Computed values

formula; space group; case; theory; remark; result
polar Pca2₁ phase of ZrO2 with 6.25 cat.% Eu and compensating vacancies on 1.56% of O sites; -; no applied stress, random alloy modelled by one Zr30Eu2O63 SQS, single-domain, axis convention: 1 the longest axis, 3 parallel to P on the fluorite-referenced branch; LDA; not checked against measurements; "piezo coefficient d33 -3.3 pm/V; piezo coefficient d31 7.0 pm/V; piezo coefficient d32 -5.9 pm/V; piezo coefficient d15 1.6 pm/V; piezo coefficient d24 14.3 pm/V; effective piezoelectric coefficient d33,f of a clamped film along c -3.03 pm/V"
Ti2N; P42/mnm; Cl trapped at a vacancy of N, Cl next to 6 Ti; PBEsol on rescaled r²SCAN geometries; "not checked against measurements; the lowest interstitial has a host atom off its site, which may take a high barrier to reach; in the undisturbed crystal it would dissolve less, bind to vacancies more strongly and perhaps move faster"; "E_b of interstitial Cl to the vacancy (no ZPE, E_b > 0 for attraction) 2.01 eV; energy released when the vacancy captures an interstitial Cl atom (positive if exothermic, with r²SCAN zero-point correction) 2.01 eV"
Ru; P63/mmc, no. 194; interstitial N paired with Al substituting for Ru, supercell of 96 sites, pair distance 4.53 Å, 1 shared host neighbour, N with 6 neighbouring Ru; r2SCAN; "not checked against measurements; the interaction reaches far, so further shells and periodic images may matter; may not be converged with the k-mesh"; binding energy of the complex (positive if association is favoured) 0.076 eV
m-HfO2(-111) fluorinated to 18.3 F per nm²; -; "reaction Hf(CH3COO)* + F* + CH3COOH(g) → Hf(CH3COO)2* + HF(g) at a top Hf atom (originally bonded to 6 F; already out on the surface, 6.3 Å from its lattice site), restructured surface, 1.31 nm² supercell"; ωB97M-V//r²SCAN+rVV10; "not checked against measurements; the surface has many rebuilt forms, and lower ones may exist; the surface is metastable, as it has a lower form"; reaction energy ΔE for taking up the ligand -0.61 eV
short-circuited Mo(110)/HfO2(001)/Mo(110) capacitor with a polar Pca2_1 film; -; 8 cation planes thick, bcc Mo strained to fit the film, abrupt single-domain model, polarization counted from cubic fluorite, with 1 O removed for each outermost cation at its top interface, polarized toward the top interface; r²SCAN+rVV10; not checked against measurements; ΔΦ_Bn (top interface, vs. stoichiometric interface) -1.75 eV
amorphous In-Ga-Zn oxide (In:Ga:Zn = 3:1:1); -; O atom (bonded to 1 In, 1 Ga and 1 Zn at 1.85 to 2.25 Å), defect-free, quenched sample 7; HSE06 on r²SCAN geometries; "such values missed their lab check; a learned potential made the glass"; electric quadrupole coupling constant C_Q of the O-17 nucleus 2.11 MHz
one Ta atom on free-standing pristine monolayer 1H-MoS2, at 6% biaxial tension; -; -; rev-vdW-DF2 on r²SCAN+rVV10 geometries; "not checked against measurements; the top is a crossing of two electronic states; a trap on the path costs more to leave"; trans-sheet penetration energy barrier measured from the as-landed position 1.33 eV
amorphous In-Ga-Zn oxide (In:Ga:Zn = 5:1:6); -; O atom (neighbours Zn at 2.03 Å (which has 5 O), In at 2.15 Å (5 O), In at 2.16 Å (6 O), In at 2.21 Å (5 O)), defect-free, quenched sample 5, 1 eV broadening, energy scale calibrated to ZnO's measured peak; r²SCAN with half a core hole; "not checked against measurements; a learned potential made the glass"; "peak absorption cross section at the oxygen K edge (1st peak out of 4) 0.97 Mb; O K-edge absorption cross section at the 2nd of 4 peaks 0.95 Mb; σ_abs at the 3rd of 4 O K-edge peaks 0.81 Mb; photoabsorption cross-section σ at O K-edge peak 4 of 4 0.89 Mb"
ZrSi2; Cmcm; B trapped at a vacancy of Zr; r2SCAN; not checked against measurements; "common logarithm of the vacancy content per matrix atom that puts half of the B in B–vacancy complexes at 100 °C -20.6; common logarithm of the vacancy content per matrix atom that puts half of the B in B–vacancy complexes at 400 °C -11.9; common logarithm of the vacancy content per matrix atom that puts half of the B in B–vacancy complexes at 800 °C -7.9"
Hf0.5Zr0.5O2 + 3.12 at.% Sr (cation basis), orthorhombic Pbca, antipolar, with 1.56% of O sites empty to balance the dopant charge; -; epitaxially strained to the (001) plane of the polar phase at 0% biaxial strain, in its own lowest-energy orientation, single Zr16Hf15SrO63 SQS; r²SCAN+rVV10; -; "Sr effective coordination number 6.4; mean bond length at Sr sites 2.464 angstrom; Hf effective coordination number 6.7; mean bond length at Hf sites 2.130 angstrom; Zr effective coordination number 6.7; mean bond length at Zr sites 2.148 angstrom"
zincite (OZn); -; N_O, charge state +1, 2 unpaired electrons, free-carrier scattering neglected, defect concentration 1 × 10²⁰ cm⁻³; PBEsol (partly with r²SCAN force constants) + T-matrix and Boltzmann transport; "the same calculation in r2SCAN missed its lab check on dopants that give free carriers; the defect's scattering is probably a little low; leaves out scattering by the defect's spin or reorientation; from a small supercell, whose images affect the defect strongly; sensitive to a small gap between the defect's levels"; "average inverse phonon lifetime due to defects at 1.5 THz 6.2 ns⁻¹; average inverse phonon lifetime due to defects at 2 THz 23 ns⁻¹; average inverse phonon lifetime due to defects at 3 THz 44 ns⁻¹; average inverse phonon lifetime due to defects at 4 THz 40 ns⁻¹"
O-site N in amorphous Ga-Zn mixed oxide ([Ga]:[Zn] = 1:1); -; O position with first-shell Ga at 1.85, 1.89 Å and Zn at 1.97 Å in the undefected host, E_F at the CB minimum, (1/2)N2 and (1/2)O2 as energy references; HSE06 (relaxed in HSE06); "a learned potential made the glass; not checked against measurements, and a related check on crystals missed; one site in one model; includes a lasting rearrangement of the glass"; defect formation energy E^f[X^q] for q = -1 3.01 eV
amorphous In-Ga-Zn oxide (In:Ga:Zn = 1:2:1); -; "O atom (bonded to 1 In, 1 Ga and 1 Zn; 3.85 Å from the defect) at interstitial H (charge +1; as a hydroxyl; nearest metals Ga at 2.5 Å, Zn at 2.5 Å, Zn at 2.6 Å, In at 2.8 Å and Ga at 3.0 Å)"; r2SCAN; "not checked against measurements; a learned potential made the glass; without the cell's charged background, about 0.2 eV higher per unit of positive charge; with the core hole its sign may differ"; "O 1s binding energy shift without final-state effects, relative to the O average in the defect-free film -0.26 eV; ΔE_B(O 1s, initial state) with respect to the same site in the defect-free cell -0.15 eV"
CHf; Fm-3m, no. 225; La_Hf, chemical-potential range limited by precipitation of the pure elements or by vacancies forming spontaneously, without other compounds as competing phases; RPBE on r²SCAN geometries; not checked against measurements; "dissolution energy of La from bulk La (Hf-rich) 3.93 eV; dissolution energy of La from bulk La (C-rich) 2.81 eV"
[Sn(HPO4)(OH)3(H2O)2]⁻ in aqueous solution; -; "octahedral, singlet, ligand bound by 1 phosphoryl O, protonated at phosphoryl O; ligand, in any protonation state: phosphate"; B3LYP-D4/C-PCM with no outer waters; -; "bond distance between Sn and the ligand's phosphoryl O 2.081 angstrom; shortest Sn–O(hydroxo) bond distance 2.018 angstrom; longest Sn–OH bond length 2.023 angstrom; min. Sn–water bond length 2.253 angstrom; max. tin–water bond length r(Sn–O_w) 2.261 angstrom"
amorphous-Al2O3/bixbyite-In2O3(001) stack; -; "O atom (bonded to 1 H at 0.99 Å and 2 In at 2.26 to 2.30 Å; bonded to the added H; 4.5 Å into the bixbyite In2O3 from the interface) at Mg on In's site with added H (charge 0; 3.8 Å into the bixbyite In2O3 from the interface) in a stack"; PBEsol ΔSCF on HSE06 geometries; "atoms' shifts narrowly missed their lab check; one small model of the interface"; "O 1s chemical shift relative to the same atom in the absence of the defect 1.36 eV; initial-state component of the O 1s CLS vs. the same atom in the defect-free cell 0.57 eV; final-state (screening) contribution to the O 1s binding energy shift relative to the same atom in the defect-free structure 0.79 eV"
amorphous In-Zn oxide (In:Zn = 2:1); -; In atom (bonded to 5 O at 2.06 to 2.14 Å), defect-free, quenched sample 3; HSE06 on r²SCAN geometries; "such values missed their lab check, which had only other elements; a learned potential made the glass"; QCC C_Q for In-115 180 MHz
initially unpassivated gold (111) surface with fluorine adsorbed to an areal density of 4.6 atoms/nm²; -; removal of one surface atom as AuF(g), in-plane supercell area: 0.87 nm2; rev-vdW-DF2//r²SCAN+rVV10; "not checked against measurements; an upper bound"; removal energy at the easiest site found, with any ligands taken from the surface 3.21 eV
(001)-stacked superlattice of MgO and ZnO, both in the sodium chloride structure; -; 3/1 stacking of cation planes, stress-free, space group P4/mmm, pseudocubic axes a ≤ b, single domain, 0 K, fixed strain; PBEsol; "not checked against measurements; r2SCAN+rVV10 misses the rise in permittivity seen in real (Be,Mg)O films"; "mean static relative permittivity 12.8; cross-plane static dielectric constant κ 12.4; static dielectric constant along a 13.1; total (electronic + ionic) dielectric constant along b 13.1; static dielectric tensor component ε_cc 12.4"
alpha-Ga2O3; -; La_Ga, neutral, La relaxed off-center, directionally averaged; r²SCAN + T-matrix and Boltzmann transport; "this method missed its lab check; the change in the bonds probably reaches beyond the atoms calculated"; "300 K lattice thermal conductivity at a defect density of 1E17 cm-3 16.3 W/m-K; κ_lat(300 K) at a defect concentration of 1×10¹⁸ cm⁻³ 16.3 W/m-K; κ_ph (T = 300 K, n_def = 1 × 10¹⁹ cm⁻³) 15.9 W/m-K; κ_L at 300 K with 1 × 10²⁰ defects/cm³ 13.4 W/m-K; lattice thermal conductivity κ_L (300 K, 1e21 defects/cm³) 8.06 W/m-K"
bare Ge(111), with adatoms and rest atoms (2×2); -; etch step PF3(g) → F (on 1 Ge) + PF2 (on 1 Ge) (PF3 breaking its P-F bond), lateral cell size: 1.66 nm²; rev-vdW-DF2//r²SCAN+rVV10; "not checked against measurements; a lower path may exist"; "activation barrier relative to the adsorbed reactants 1.05 eV; E(TS) − E(separated reactants) 0.75 eV; backward barrier 0.75 eV; effective activation energy E_a,eff (greatest rise from any state to any later state) 1.05 eV"
hydroxylated α-cristobalite SiO2(101) (single silanols, 4.9 OH/nm²); -; "reaction Sn-O-H* + Sn(NMe2)4 → Sn-O-Sn(NMe2)3* + HNMe2 (next cycle's ligand exchange; following O-H* + SnCl4 → O-SnCl3* + HCl and then O-SnCl3* + H2O → O-SnCl2(OH)* + HCl and then O-SnCl2(OH)* + H2O → O-SnCl(OH)2* + HCl and then O-SnCl(OH)2* + H2O → O-Sn(OH)3* + HCl; the grafted Sn is bonded to one O and one OH of the surface), computational cell spanning 1.63 nm^2"; rev-vdW-DF2//r²SCAN+rVV10; "r2SCAN+rVV10 missed its lab check on barriers; a barrierless path may exist; the starting surface has a lower form"; "energy barrier relative to the adsorbed reactants 0.19 eV; ΔE‡ relative to separated reactants -1.68 eV; transition-state energy relative to the adsorbed products 0.82 eV; overall barrier height including desorption, max(E_j − E_i) over all states i and later states j 1.30 eV"
a-In-Ga-O (cation ratio In:Ga = 1:2); -; "O atom (neighbours Ga at 1.81 Å (which has 4 O), In at 2.08 Å (5 O), In at 2.26 Å (5 O); 2.54 Å from the defect) at an O vacancy (charge 0; the missing O was bonded to 2 In and 1 Ga; nearest metals Ga at 1.5 Å, In at 1.8 Å, In at 2.3 Å, Ga at 3.4 Å and Ga at 3.4 Å)"; r2SCAN; "such values missed their lab check; a learned potential made the glass"; "electric quadrupole coupling constant C_Q of the O-17 nucleus 6.23 MHz; EFG asymmetry parameter η 0.37"
w-AlN; -; nearest-neighbor Mg_Al–V_N pair, charge +1, spin 1/2, about Cs symmetry, nucleus: N with 4 Al at 1.84 to 1.92 Å, 1.84 Å from the atom with the most spin, mean of 2 alike; HSE06; -; net p-electron spin within the atom's projector augmented-wave sphere 0.015 electrons
PdSi; Pnma; free-standing 0.43 nm diameter [001] nanowire, 6 atoms per repeat, as Pd3Si3, 300 K, current along the wire; RPBE on rescaled r²SCAN geometries; "not checked against measurements; partly reconstructed from the ideal cut; gapped, so only thermal carriers conduct and the value is very unsure"; "ballistic conductance 0.000 G₀; specific ballistic conductance G_b/A 0.000 ×10¹⁵ S/m²; per-area ballistic conductance ratio (G/A)/(G/A)_bulk 0.0001; conductivity normalised by its bulk value at the same constant τ 0.000"
zincblende CSi; -; Be_Si, 3C polytype, charge -1, spin 1/2, about C3v symmetry, nucleus: C with 1 Be at 1.82 Å and 3 Si at 1.85 to 1.86 Å, 3.22 Å from the atom with the most spin, mean of 3 alike; r²SCAN on HSE06 geometries; -; spin density integrated over the atom's Voronoi cell 0.038 electrons
4-atom Au cluster on hydroxylated monoclinic HfO2(-111), with 2.3 terminal OH and 2.3 bridging OH per nm²; -; most favorable stacked or standing-up configuration; r²SCAN+rVV10; -; "d_min(Au-Au) in the cluster 2.50 angstrom; minimum distance to surface O atoms 2.08 angstrom; total Bader charge of the cluster -0.17 e; m_s of the cluster (Hirshfeld, net) 0.0 μ_B; adhesion energy of the cluster to the support, without cluster relaxation energy (positive = attractive) 3.58 eV"
amorphous Y2O3; -; reaction Y-O + NH3 → Y-NH2 + H-O of one molecule with one Y-O bond, at one 2.44 Å bond picked as typical, with the attacked Y bonded to 6 O, and the leaving O to 4 Y at angles of 100°, 106° and 142° to the bond; transition-state theory on r²SCAN+rVV10; "not checked against measurements; a learned potential made the glass; other bonds change too; includes the molecule's move from another atom, where it may react more easily; the attacked bond doesn't fully break; no tunnelling or back reaction"; "decadic logarithm of the kinetic prefactor in s⁻¹ with the zero-point vibrational term at 25 °C 14.7; decadic logarithm of the kinetic prefactor in s⁻¹ with the zero-point vibrational term at 400 °C 13.9; decadic logarithm of the kinetic prefactor in s⁻¹ with the zero-point vibrational term at 900 °C 13.7"
YAl3N4; Cm; Ce on Al's site, an ordered alloy, on the 2a site with 4 N neighbours at a mean 1.96 Å; G0W0 from r²SCAN + r²SCAN relaxation energies; "less sure for a partly filled d or f shell; the host's gap may be too narrow; a doubtful quasiparticle; not converged with the cell's size; not checked against measurements"; transition level ε(0/+) measured from the VBM 1.78 eV
the Σ85 (760)[001] symmetric tilt grain boundary in fcc Rh; -; -; LAK + Landauer transport; "the same calculation in r2SCAN missed its lab check; a lower structure may exist; may depend on the cell's size"; "areal resistance 0.110 fΩ m²; mean electron reflectance 20.6 %; areal Landauer conductance 1.865 ×10¹⁵ S/m²"
near-interfacial Ti_i defect in the SiO2-on-Si(001) structure (model #2); -; 1.0 Å into the Si from interface 1, bonded to 3 O + 1 Si at charge +2, bonded to 3 O + 1 Si at charge -1; HSE06; "one site in one model; one charge is only metastable; not converged with the cell's size; includes rebonding"; "vertical charge transition level above the Si VBM (charge +2 → +1) -0.02 eV; E(q = +1, geometry of q = +2) − E(q = +1, relaxed geometry) 0.86 eV; ΔQ (+2/+1) 8.0 amu^½ Å"
a-In-Zn-O (cation ratio In:Zn = 1:5); -; "O atom (bonded to 4 Zn; 3.62 Å from the defect) at interstitial H (charge -1; as H on metal; nearest metals Zn at 1.7 Å, In at 1.9 Å, In at 2.8 Å, Zn at 2.8 Å and Zn at 2.9 Å)"; r2SCAN; "not checked against measurements; a learned potential made the glass; usually not the lowest form at this charge; without the cell's charged background, about 0.2 eV higher per unit of positive charge; with the core hole its sign may differ"; "O 1s binding energy shift without final-state effects, relative to the O average in the defect-free film 0.18 eV; ΔE_B(O 1s, initial state) with respect to the same site in the defect-free cell 0.21 eV"